1. amorphous Ga-Zn oxide (Ga:Zn = 1:2), O vacancy (charge +1): LAK on r2SCAN geometries (remark: not checked against measurements; a learned potential made the glass; such forms are almost never the stable ones; some sites may ionize in a larger cell; some sites aren't minima in HSE06) σ of the entire EPR pattern (In, Ga and H hfs), avg. of 29 sites 53.2 mT, minimum standard deviation of the full EPR spectrum due to In, Ga and H hyperfine coupling among 29 sites 1.0 mT, second-moment width √M2 of the whole EPR spectrum from In, Ga and H hyperfine couplings (highest of 29 sites) 153.1 mT, 1σ spread over 29 sites in the rms width of the full EPR spectrum due to In, Ga and H hyperfine splittings 38.1 mT
2. monoclinic ZrO2, C_{O}, O site in a shell of 4 Zr, mean radius 2.21 Å, charge states 0 and -1 with net moments of 0 μB and 1 μB respectively, the 0 state being metastable: HISS (remark: one charge is never the lowest (negative U); a lower electronic state was found; one vibration describes it poorly; such values missed their lab check) SHR in charge state 0, from the geometry of charge state -1 30, effective phonon energy at charge 0, 0/-1 configuration coordinate 51 meV, effective phonon energy at charge -1, 0/-1 configuration coordinate 40 meV
3. zinc-blende SiGe, O_{i}-P_{Ge}, an ordered alloy, charge +1, Cs symmetry, local vibrational mode: the 7th highest of 7, in a phonon gap: r2SCAN fraction of the mode's kinetic energy localized on the defect's O atom 0.03, fractional contribution to the mode kinetic energy from a Si neighbour 2.37 Å away from the P of the defect 0.03
4. wurtzite GaN (space group P6_3mc), V_{N}-Ge_{Ga}, total spin moment of 1 μB in the +1 charge state and 0 μB in the 0 charge state: HISS ΔQ in the one-dimensional configuration coordinate diagram (+1/0) 2.13 amu^½ Å, maximum atomic displacement between charge states +1 and 0 0.12 Å
5. α-Al2O3 (space group R-3c), Zr_{Al}-N_{O}, charge +1, spin 1/2, about C1 symmetry, nucleus: O with 4 Al at 1.85 to 2.02 Å, 2.62 Å from the atom with the most spin: HSE06 p-orbital spin population in the atom's PAW sphere 0.037 electrons
6. amorphous In-Zn oxide (In:Zn = 1:3), Zn atom (bonded to 4 O; 3.35 Å from the defect) at interstitial H (charge -1; as a hydroxyl; nearest metals Zn at 2.2 Å, Zn at 2.4 Å, Zn at 2.5 Å, Zn at 2.5 Å and Zn at 2.6 Å): r2SCAN (remark: such values missed their lab check; a learned potential made the glass; it may ionize in a larger cell; metals trap two of the electrons, and in HSE06 such forms are almost never as stable as charge +1) QCC C_Q for Zn-67 13.6 MHz, asymmetry ηQ of the quadrupole coupling tensor 0.60
7. atomic hydrogen on the cobalt/silicon-terminated CoSi(100) surface precovered with iodine at 6.0 atoms/nm², in-plane cell area 1.17 nm²: r2SCAN+rVV10//rev-vdW-DF2 (remark: the same calculation in rev-vdW-DF2 missed its lab check on clean surfaces; the slab's lower magnetic state isn't used) formation energy referenced to gas-phase H2 -0.28 eV, coverage-induced change in adsorption energy from the clean surface (positive if weaker) 0.01 eV
8. Ge4Se3S (space group P-1), Bi_{Se}, ordered alloy, Wyckoff position 2i, CN = 3 (Ge), d_avg = 2.57 Å, Δμ = 0 relative to the pure elements: r2SCAN+rVV10 with HSE06 band edges (remark: not checked against measurements) energy of defect formation with the Fermi level at the gap centre 1.71 eV, thermodynamically stable charge state at EF = E_VBM + Eg/2 -1 e
9. diamond cubic Si (space group Fd-3m), Zn on Si's site next to Zn on Si's site, net spin 1 μB at charge -1 and 0 μB at charge -2: DD-r2SCAN (remark: such barriers missed their lab check, and real ones can be far lower) classical barrier to electron trapping by the defect in charge state -1, from configuration-coordinate curves 0.99 eV, ΔEb for e⁻ capture (Marcus), initial charge state -1 1.56 eV
10. β-Si3N4(10-10) with NH2 and NH coverages of 4.5 and 4.5 nm⁻², etch step (*N)2SiF2 + HF(g) → (*N)SiF3 + *NH (HF breaking the Si-N back bond; once the site has reacted with 1 HF), simulation cell of 1.32 nm²: HSE06-D3(BJ)//r2SCAN+rVV10 computed band gap of the thin slab before the reaction step, including surface states 4.73 eV, position of the slab's highest filled level prior to reaction, with the vacuum level set to zero -5.59 eV, E_LUMO (slab, before reaction, vs. vacuum) -0.86 eV, computed band gap of the thin slab at the transition state, including surface states 4.90 eV, computed thin-slab band gap including surface states with the products adsorbed 4.68 eV
11. SiH2I2* → SiHI2* + H* on the Si-terminated CoSi2(111) surface with 0.7 iPr-DAD/nm² preadsorbed, 1.49 nm² cell, iPr-dad: 1,4-diisopropyl-1,4-diazabutadiene: r2SCAN+rVV10//rev-vdW-DF2 (remark: the same calculation in rev-vdW-DF2 missed its lab check on clean surfaces' barriers; the saddle is mainly another motion than the bond's breaking; the clean surface's cell may differ in width; the clean surface's value is doubtful) transition-state energy relative to that on the clean surface, both referenced to the gas phase -0.12 eV
12. electron-impact ion-pair formation from gas-phase Fe(OAc)3 yielding Fe(OAc)2⁺ and OAc⁻: ωB97M-V//ωB97X-D3(BJ) (remark: not checked against measurements) Eth (thermochemical, 0 K) 7.90 eV